Computed values

| crystal | symmetry | functional | result |
|---|---|---|---|
| ThIrSi3 | I4mm | r²SCAN | compression modulus 147 GPa |
| ScZnAl2 | Ama2 | r²SCAN | electronic density of states at the Fermi level N(EF) 0.35 per eV per atom |
| UZr2Se6 | P-31m | r²SCAN+rVV10 | size of the spin moment per uranium atom with spin-orbit interaction included 1.75 μ_B |
| MgCdTeSe | Cc | r²SCAN+rVV10 | mean Bader effective charge QB of Mg 1.63 e; mean Bader effective charge QB of Cd 0.72 e; mean Bader effective charge QB of Te -1.10 e; mean Bader effective charge QB of Se -1.25 e |
| U2Am3O10 | C2/m | r²SCAN+U | mean Bader effective charge QB of U 2.86 e; mean Bader effective charge QB of Am 2.21 e; mean Bader effective charge QB of O -1.24 e |
| Rb6I5Br | C2/m | r²SCAN+rVV10 | mean Bader basin volume V_Bader of Rb 30.6 Å3; mean Bader basin volume V_Bader of I 63.9 Å3; mean Bader basin volume V_Bader of Br 51.8 Å3 |
| AuAsAt | P-1 | r²SCAN+rVV10 | mean Bader basin volume V_Bader of Au 25.3 Å3; mean Bader basin volume V_Bader of As 22.1 Å3; mean Bader basin volume V_Bader of At 46.3 Å3 |
| Ba3SnGe2O8 | P-3m1 | r²SCAN | rate of change of the band gap with pressure -52.5 meV/GPa; calculated band gap volume deformation potential 3.91 eV; calculated change in the smallest direct energy gap per unit volumetric strain 1.77 eV; incompressibility K 74.5 GPa |
| BaEuMgAs2 | Cmc21 | HSE | calculated smallest direct gap 0.76 eV |
| AgPd2Te2 | C2/m | r²SCAN | elastic modulus c46 -4.2 GPa |
| CsAgPuS3 | Cmcm | r²SCAN+rVV10 | cell volume per atom 27.0 Å3/atom |
| Pa4CmO10 | R-3m | r²SCAN | cell volume per atom 13.6 Å3/atom |
| Cs6GaBi3 | P21/m | r²SCAN+rVV10 | Ga-site Vzz 12.1 ×10²¹ V/m²; Ga quadrupolar asymmetry parameter ηQ 0.16; magnitude of the Ga quadrupole coupling constant 49.9 MHz; highest nuclear quadrupole resonance frequency of gallium 25.1 MHz |
| LaAcO2(O2) | Cm | r²SCAN | elastic modulus c46 8.8 GPa |
| Ca2AuGe3 | Fmmm | r²SCAN | R(450 nm) 47 %; R(550 nm) 45 %; R(633 nm) 40 %; R(650 nm) 39 % |
| Co4PtGa5 | P4/mmm | r²SCAN | d ln M/d ln V 1.96; incompressibility K 185 GPa |